Pt3 on S-deficient monolayer MoS₂ (freestanding, one S vacancy per 16 top S sites), lowest form found, unreacted with the surface / rev-vdW-DF2 (remark: the same calculation in r2SCAN+rVV10 missed its lab check) / E_f/atom, referenced to the bulk metal 1.38 eV
O vacancy in an Mo(110)-electrode stack of amorphous SiO₂ holding 1.8 more O per nm², 9.2 Å from the electrode's outer plane at interface 1, in the amorphous SiO2, at a site bonded to 2 Si, 8.9×10¹³ per cm² / HSE06 (remark: one site in one model; includes a wider rearrangement of the stack; not checked against measurements) / defect formation energy, EF set by the metal electrode, μ from the total energy of the O₂ molecule 6.29 eV / scavenging energy for moving this site's O to an interstitial site inside the electrode (negative = favourable) 5.68 eV / interface segregation energy of O from this site, nearer interface (negative if favourable) 2.33 eV
cubic zinc-blende Ga₀.₇₅Sc₀.₂₅N with 8.33% of the cations substituted by In, stress-free, one quasi-random Ga32Sc12In4N48 cell / LDA (remark: not checked against measurements) / relative energy with respect to the wurtzite phase 47.8 meV per formula unit
an isolated pair of neutral Cd and Hg atoms, lowest electronic state found, relative to the separate atoms / scalar-relativistic MP2 (remark: not checked against measurements) / pair potential V(r) at r = 2.6 Å 0.293 eV / pair potential V(r) at r = 2.8 Å 0.057 eV / pair potential V(r) at r = 3 Å -0.043 eV
the gas-phase dissociative ionization e⁻ + BOF → BO⁺ + F + 2 e⁻ / CCSD(T)//ωB97X-D3(BJ) (remark: not checked against measurements) / thermochemical onset at 0 K 19.86 eV
AuAl₂ [No. 225], fluorite-type structure, in tension along [111], other stresses relaxed / r2SCAN (remark: this method missed its lab check) / tensile σ_ideal (first true-stress peak) 17.8 GPa / theoretical strength as a fraction of the modulus of elasticity E 0.125
alpha-quartz SiO₂, C atom occupying an O lattice site paired with a Ga atom occupying a Si lattice site, charge 0, spin 1/2, about C1 symmetry, nucleus: O with 2 Si at 1.60 to 1.61 Å, 2.86 Å from the atom with the most spin / PBEsol on HSE06 geometries / Fermi contact hyperfine coupling a_iso of ¹⁷O -11.0 MHz / anisotropic ¹⁷O hyperfine coupling constant b (A∥ = a + 2b) -2.46 MHz / ¹⁷O quadrupolar coupling constant CQ -5.14 MHz / spin density integrated over the atom's Voronoi cell 0.018 electrons
bare RuAl(110), C atom (bonded to 3 H and Ga, and to Ru of the surface; one of 2 alike) of intact adsorbed GaMe3, coverage 1.00 per nm² / RPBE ΔSCF on r²SCAN+rVV10 geometries (remark: not checked against measurements; at best metastable, as a reacted form is lower) / C 1s core-level shift relative to C bonded to 3 H and Ga in gas-phase GaMe3, with the work function of the adsorbate-free surface added -1.59 eV
3C-SiC, Er atom occupying a Si lattice site, charge -1, no free-carrier scattering / PBEsol (partly with r²SCAN force constants) + T-matrix and Boltzmann transport (remark: the same calculation in r2SCAN missed its lab check on dopants that give free carriers; the defect's scattering is probably a little low; from a small supercell, whose images affect the defect strongly) / n_defect for a 10% reduction in κL at 300 K 1.8e+18 per cm³ / n_defect for a 50% reduction in κL at 300 K 3.6e+19 per cm³
InGaZnO₄ (amorphous, quench rate = 270 K/ps), Ga atom (bonded to 4 O at 1.79 to 1.90 Å), defect-free, quenched sample 3 / LAK on r²SCAN geometries (remark: such values missed their lab check; a learned potential made the glass; the sign means little, as η is near 1) / ⁷¹Ga quadrupole coupling constant (C_Q) -17.0 MHz
N impurity at the (101̄2) symmetric tilt boundary with [12̄10] tilt axis in hexagonal close-packed Ru, most stable site, one solute atom per 0.69 nm² / r2SCAN / r_min(N–Ru) measured from the solute 1.95 angstrom / net Bader charge of the N solute -1.04 e / Voronoi volume of the N solute 9.5 Å³
an isolated pair of neutral Ge and In atoms, lowest electronic state found, the interaction energy over the bare nuclei's repulsion / scalar-relativistic r²SCAN (remark: not checked against measurements) / Coulomb screening factor for atoms 1.4 Å apart 0.00173 / Coulomb screening factor for atoms 1.5 Å apart 0.00118 / Coulomb screening factor for atoms 1.6 Å apart 0.000788 / Coulomb screening factor for atoms 1.8 Å apart 0.000296 / Coulomb screening factor for atoms 2 Å apart 3.66e-05 / Coulomb screening factor for atoms 2.2 Å apart -0.000138